Calculated properties

1. Sn on Ga's site with added H near the interface of amorphous SiO2 on β-Ga2O3(-201), depth 2.6 Å in β-Ga₂O₃ (from interface 1): HSE06 (remark: one site in one model; its depth differs with its charge; this method missed its lab check) isotropic Ga-69 hyperfine coupling of the atom with the most spin (charge state +1) 5936.7 MHz
2. As vacancy near the interface of pseudomorphic Al₀.₂₅Ga₀.₇₅As on GaAs(001), 7.8 Å deep in Al₀.₂₅Ga₀.₇₅As from interface 2, site coordinated by 1 Al and 3 Ga: HSE06 (remark: one site in one model; this method missed its lab check) isotropic Ga-69 hyperfine coupling of the atom with the most spin (charge state 0) 1520.5 MHz
3. interstitial H near the HfO₂/GaAs(110) interface, 1.7 Å into the amorphous HfO2 from interface 2, the lower (110) face of GaAs against HfO2, bonded to 1 O at charge +1, bonded to 1 Ga + 1 Hf at charge -1: HSE06 (remark: one site in one model; the H stays a proton, with its electrons on the stack's own atoms; this method missed its lab check) isotropic Ga-69 hyperfine coupling of the atom with the most spin (charge state 0) 1788.0 MHz
4. an N vacancy near the interface of Si3N4 on the polar faces of GaN, 0.8 Å into the GaN from interface 2, the N face, (000-1), of GaN against Si3N4, at a site bonded to 3 Ga + 1 Si: HSE06 (remark: one site in one model; this method missed its lab check) isotropic Ga-69 hyperfine coupling of the atom with the most spin (charge state -2) 1837.2 MHz
5. V_N–F complex near the Al₂O₃/Al₀.₂₅Ga₀.₇₅N(0001) interface, 1.5 Å from the Al₂O₃/Ga-face Al₀.₂₅Ga₀.₇₅N(0001) interface (interface 1), on the Al₀.₂₅Ga₀.₇₅N side: HSE06 (remark: one site in one model; this method missed its lab check) isotropic Ga-69 hyperfine coupling of the atom with the most spin (charge state +1) 2908.8 MHz
6. Ga vacancy near the interface of Al₂O₃ on In₀.₅Ga₀.₅As(001) with As surface termination, In₀.₅Ga₀.₅As side of interface 2, 8.4 Å in, lower (001) face of In₀.₅Ga₀.₅As with As termination against Al₂O₃, 4 As first neighbours: HSE06 (remark: one site in one model; the defect moves or rebonds away from this site; this method missed its lab check) isotropic Ga-69 hyperfine coupling of the atom with the most spin (charge state 0) 1821.4 MHz
7. N_O substitutional defect near the SiO₂/Al₀.₂₅Ga₀.₇₅N interface, polar-face model, 2.2 Å into the a-SiO₂ layer from interface 1 with the (0001) metal face of Al₀.₂₅Ga₀.₇₅N, bonded to 2 Si: HSE06 (remark: one site in one model; this method missed its lab check) isotropic Ga-69 hyperfine coupling of the atom with the most spin (charge state -2) 4083.1 MHz
8. an O vacancy with added 2 H near the interface of SiO2 on GaN(1-100), 0.7 Å into the amorphous SiO2 from interface 1: HSE06 (remark: one site in one model; the passivant doesn't stay bonded at the defect; this method missed its lab check) isotropic Ga-69 hyperfine coupling of the atom with the most spin (charge state +3) 435.8 MHz